Simulation summary

We ran PET-OMAD-S (machine-learned potential) on a (0001) slab of hexagonal-diamond germanium (H-passivated thin film, t = 13.2 Å) and found that its surface energy relative to the bulk and H2 molecules is 0.270 J/m². When a (110) slab of zinc-blende GeSi (H-passivated thin film, t = 17.8 Å) is calculated with r²SCAN, the surface energy relative to the bulk and H2 molecules is 0.241 J/m². We ran PET-OMAD-S (machine-learned potential) on a (10-10) slab of 2H-carborundum (H-passivated thin film, t = 13.3 Å) and found that its surface energy relative to the bulk and H2 molecules is -0.016 J/m². When a (110) slab of zinc-blende GeSn (H-passivated thin film, t = 11.0 Å) is calculated with PBE, the surface energy relative to the bulk and H2 molecules is 0.424 J/m². We ran PBEsol on the (001) surface of open-framework Si (Si24) (space group Cmcm) (12.7 Å film, hydrogen-capped) and found that its surface energy relative to the bulk and H2 molecules is 0.098 J/m². We ran PET-OMAD-S (machine-learned potential) on a (001) slab of Ge4Si (space group C2/m, monoclinic) (H-passivated thin film, t = 5.5 Å) and found that its surface energy relative to the bulk and H2 molecules is 0.455 J/m². We ran PET-OMat-S (machine-learned potential) on a (10-10) slab of hexagonal diamond (carbon) (H-passivated thin film, t = 13.1 Å) and found that its surface energy relative to the bulk and H2 molecules is -0.870 J/m². We ran r²SCAN on a (100) slab of Si3Sn (space group P2/m, monoclinic) (H-passivated thin film, t = 17.1 Å) and found that its surface energy relative to the bulk and H2 molecules is 0.238 J/m². When a (100) slab of Ge3Si2Sn (space group I-4m2, tetragonal) (H-passivated thin film, t = 8.1 Å) is calculated with PBEsol, the surface energy relative to the bulk and H2 molecules is 0.285 J/m².